Computed values

r2SCAN + T-matrix and Boltzmann transport predicts that La replacing C in 3C-silicon carbide (1×10²⁰ cm⁻³ defects in the +3 charge state, La displaced from the lattice site on relaxation, without phonon–carrier scattering) (remark: this method missed its lab check on dopants that give free carriers; the defect's scattering is probably a little low; may not be converged in the phonon mesh) has a lattice thermal conductivity κL at 200 K of 164 W/m·K, a lattice thermal conductivity κL at 400 K of 114 W/m·K and a lattice thermal conductivity κL at 600 K of 89.5 W/m·K.